## zinc-blende ZnS(110), with one H2S for each top Zn, a third of them split into SH and H, Cl atom (in Cl4Hf; bonded to Hf, and to Zn of the surface) of reacted HfCl4 (turned into Cl4H2HfS (with H2S from the slab, on S and Zn)), coverage 0.82 per nm²
HSE06 ΔSCF on r2SCAN+rVV10 geometries results
remark: not checked against measurements; the surface is metastable, as it has a lower form; other products may be lower
core-level Cl 2p3/2 binding-energy shift (relative to Cl bonded to Hf in gaseous HfCl4): -2.54 eV

## Si(OEt)4 adsorbed on bare θ-TaN(0001), ending in Ta, coverage 1.12 per nm², intact
r2SCAN+rVV10 results
remark: the surface is metastable, as it has a lower form; at best metastable, as a reacted form is lower in r2SCAN+rVV10
shortest bond from adsorbate H to surface Ta: 2.25 Å
shortest bond from adsorbate O to surface Ta: 2.10 Å
largest change in Si-O bond length on adsorption: 0.188 Å
largest change in C-O bond length on adsorption: 0.022 Å
largest change in C-H bond length on adsorption: 0.020 Å

## R3m InGaZnO₄ with 11.1% of the Zn atoms replaced by Tl (1.4×10²¹ cm⁻³), crystal with Ga and Zn in separate layers, periodic array of neutral dopants, at the undoped r2SCAN lattice, no spin-orbit coupling
DFT (r2SCAN) results
remark: not checked against measurements
shift on doping of the lowest level into which the conduction band edge splits: -0.296 eV
spectral weight of the lowest level into which the conduction band edge splits: 90 %
shift on doping of the second-lowest level into which the conduction band edge splits: 1.626 eV
spectral weight of the second-lowest level into which the conduction band edge splits: 9 %

## antipolar Pbca-HfO₂ with 1.56% O-site vacancies that are not charge-compensated, clamped to the polar phase's (001) plane at 0% biaxial strain, in its own lowest orientation, Hf32O63 cell
HSE06 on r2SCAN+rVV10 geometries results
remark: not checked against measurements
calculated band gap (counting any defect levels): 2.77 eV

## amorphous Cu₅₀Zr₅₀ with one added Li atom, relaxed from the largest voids, mean over sites
DFT (r2SCAN) results
remark: a learned potential made the glass
Bader charge of Li (at the easiest hop's saddle): 0.81 e
Bader volume of Li (at the easiest hop's saddle): 3.0 Å³
magnetic moment of Li (at the easiest hop's saddle): 0 μB
distance from Li to its nearest atom (at the easiest hop's saddle): 2.26 Å

## Hf(MeCp)2Me(OMe) adsorbed on amorphous SiO2 with 4.1 Si-CH3 per nm², coverage 0.69 per nm², intact
ωB97M-V//r2SCAN+rVV10 results
remark: not checked against measurements; one small patch, and a learned potential made the glass
adsorption energy (negative if bound): -0.92 eV

## MoO₂(acac)2 adsorbed on Mo(110) precovered with 9.1 O per nm², 1.75 nm² cell, acac: acetylacetonate
r2SCAN+rVV10//rev-vdW-DF2 results
remark: the same calculation in rev-vdW-DF2 missed its lab check on clean surfaces
adsorption energy (negative if bound): -5.72 eV

## monoclinic hafnium oxide (P2₁/c), pair made of a substitutional tungsten impurity at the hafnium site and a hafnium-site vacancy (WHf–VHf), net spin 2 μB at charge +2 and 1 μB at charge +1
DFT (r2SCAN) results
remark: the same atoms are lower as another defect; the pair isn't bound at some charges; the host also self-traps holes; such energies were too low in their lab check
vertical photoionization energy (hole release from charge +2): 1.60 eV

## ordinary Si-Si bond with one extra O, near the interface of Si₄O₅N₂ with Si(001), 0.1 Å into the amorphous Si4O5N2 from interface 2
hybrid DFT (HSE06) results
remark: one site in one model; a metastable level; this method missed its lab check
transition level above valence band of Si (+2/+1): 0.09 eV

## InGaZnO₄ (amorphous, surface OH: 6.9 nm⁻²), band of the bend of OH bonded to two Zn (the higher in wavenumber of 2 such; one mode per cell) at the reacting site after the step O-H* + HfCl4 → O-HfCl3* + HCl, 1.2 nm² cell
DFT (PBEsol) results
remark: not checked against measurements; one small patch, and a learned potential made the glass; the product may have lower forms
infrared intensity (per cell, field normal to the surface): 2.4 km/mol

## magnesium oxide, pair made of a substitutional lithium impurity at the magnesium site and a substitutional titanium impurity at the magnesium site (LiMg–TiMg), charge 0, spin 1/2, about Cs symmetry, nucleus: Ti with 6 O at 1.97 to 2.13 Å, part of the defect and with the most spin
r2SCAN on HSE06 geometries results
remark: transition-metal guests' couplings missed their lab check; much of the isotropic part may be the PAW potential's error; the orbital term is left out, and may be large; in a test radical the isotropic part was over 25% off the all-electron value
isotropic ⁴⁷Ti hyperfine coupling a: 27.3 MHz

## P_Si substitution at the coincidence-site-lattice interface between tetragonal MoSi₂(110) and β-Si₃N₄(0001), most stable site, one solute atom per 0.53 nm², matched at 3:1 surface cells, rotated by 29.9°, Si3N4 strained by 3.1% and 2.8%
DFT (r2SCAN) results
remark: an idealized interface, with no sites tried inside the Si3N4
shortest P-Mo distance from the solute: 2.43 Å
shortest P-Si distance from the solute: 2.63 Å
Bader charge of the P solute: -0.77 e
Voronoi volume of the P solute: 13.3 Å³

## hydrogenated amorphous carbon (a-C:H) with 36% H (modelled as C96H54), reaction C-C + HBr → C-Br + H-C of one molecule with one C-C bond, at the bond with the lowest transition state found
rev-vdW-DF2 on r2SCAN+rVV10 geometries results
remark: barely checked against measurements; the glass is a bond-switching model; probably about 0.2 eV too low, to judge by coupled cluster on molecules; the molecule may have easier ways to react
activation barrier (from the molecule's lowest state beside the bond): 0.74 eV

## the gas-phase dissociative electron attachment e⁻ + NbCl5(thf) → NbCl4(thf)⁻ + Cl, thf: tetrahydrofuran
ωB97M-V//ωB97X-D3(BJ) results
remark: not checked against measurements; far from the other functionals
thermochemical threshold energy at 0 K: 0.47 eV

## amorphous In-Zn oxide (In:Zn = 1:5), O atom (bonded to 1 In and 4 Zn at 1.93 to 2.33 Å), defect-free, quenched sample 3
LAK on r2SCAN geometries results
remark: such values missed their lab check; a learned potential made the glass
quadrupole coupling C_Q of ¹⁷O: -1.57 MHz

## amorphous In-Ga-Zn oxide (In:Ga:Zn = 1:1:2), Zn atom (neighbours O at 1.90, 1.96 and 2.00 Å; H at 1.64 Å; nearest metal Zn at 2.70 Å; 1.64 Å from the defect) at an O vacancy with one H 3.1 Å away (charge -1; as H on metal; the missing O was bonded to 1 In, 1 Ga and 2 Zn; the metals nearest to the vacant site are In at 1.7 Å, In at 2.1 Å, Zn at 2.2 Å, Ga at 2.7 Å and Zn at 3.2 Å)
LAK on r2SCAN geometries results
remark: such values missed their lab check; a learned potential made the glass; metals trap two of the electrons, and in HSE06 such forms are almost never as stable as charge +1; includes a lasting rearrangement of the glass
quadrupole coupling C_Q of ⁶⁷Zn: -17.3 MHz
field-gradient asymmetry η: 0.86

## 4H-silicon carbide (P6₃mc), pair made of a substitutional gallium impurity at the silicon site and a substitutional magnesium impurity at the silicon site (GaSi–MgSi), in its lowest form at each charge
hybrid DFT (HSE06) results
remark: the spin is unsure; not checked against measurements
transition level above the valence band top at a hydrostatic volume change of -1.5% (0/-1): 0.669 eV
transition level above the valence band top at a hydrostatic volume change of +1.5% (0/-1): 0.663 eV
transition level above the valence band top at -2% biaxial strain in the (001) plane (0/-1): 0.491 eV
transition level above the valence band top at +2% biaxial strain in the (001) plane (0/-1): 0.619 eV
transition level above the valence band top at -1% strain under uniaxial stress along [100] in the most favourable orientation (0/-1): 0.575 eV
transition level above the valence band top at +1% strain under uniaxial stress along [100] in the most favourable orientation (0/-1): 0.633 eV

## rutile tin dioxide, substitutional zinc impurity at the tin site (ZnSn), charge +1, spin 3/2, about Cs symmetry, nucleus: Sn with 6 O at 2.01 to 2.15 Å, 2.15 Å from the atom with the most spin, mean of 2 alike
DD-PBE0 on HSE06 geometries results
remark: a lower, rearranged state exists
net spin on the atom (in its Voronoi cell): -0.006 electrons

## the reaction Ru(CH2C(CH)CH2)(CO)3* → Ru(CO)3* + CH2C(CH)CH2* on Ru(0001) precovered with 12.6 O per nm², 1.59 nm² cell
rev-vdW-DF2 results
remark: this method puts whole depositions too far uphill
reaction energy (each species adsorbed separately): -0.85 eV

## clean (110) surface of tungsten, Si atom (bonded to 2 H, and to 3 W of the surface) of intact adsorbed Si2H6, coverage 0.88 per nm²
r2SCAN ΔSCF on r2SCAN+rVV10 geometries results
remark: its lab check passed, but had no case like this; partly dissociated, with a bond stretched by over 18%; at best metastable, as a reacted form is lower
core-level Si 2p3/2 binding energy (from the Fermi level, calibrated to one measured line): 99.94 eV

## vacuum-separated Hf₀.₅Zr₀.₅O₂ (001) slab containing 6 cation layers and constructed from the monoclinic structure (space group P21/c), Hf and Zr in alternate planes, with 1 × (3 O replaced by 2 N) on each face per 27 Å² cell
r2SCAN on r2SCAN+rVV10 geometries results
remark: not checked against measurements
magnitude of the difference between its faces' vacuum levels: 0.04 eV

## amorphous In-Ga-Zn oxide (In:Ga:Zn = 1:4:1), O atom (bonded to 2 Ga and 1 Zn at 1.79 to 1.97 Å), defect-free, quenched sample 6
LAK on r2SCAN geometries results
remark: such values missed their lab check; a learned potential made the glass; the sign means little, as η is near 1
quadrupole coupling C_Q of ¹⁷O: -3.67 MHz

## interstitial C near the nitrided SiO₂/4H-SiC(11-20) interface, 2.3 Å into the 4H-SiC from interface 2, bonded to 1 C + 1 N + 1 Si at charge +2, bonded to 4 Si at charge -1
DFT (r2SCAN) results
remark: one site in one model; the defect moves or rebonds away from this site; its depth differs with its charge; the same calculation in HSE06 missed its lab check
effective correlation energy U (charge +1): 1.36 eV
effective correlation energy U (charge 0): 1.73 eV

## fluorinated monoclinic ZrO2(001), with 7.5 bridging F per nm², after replacing 0.9 O per nm² by 2 F each, 1.07 nm² cell
r2SCAN+rVV10 results
remark: a rebuilt layer, which a real surface needn't reach
mean Bader charge before the modification (surface Zr bonded to 1 F of the added atoms): 2.70 e
mean Bader charge after the modification (surface Zr bonded to 1 F of the added atoms): 2.76 e
mean length of the intact back bonds to F, O before the modification (surface Zr bonded to 1 F of the added atoms): 2.143 Å
mean length of the intact back bonds to F, O after the modification (surface Zr bonded to 1 F of the added atoms): 2.139 Å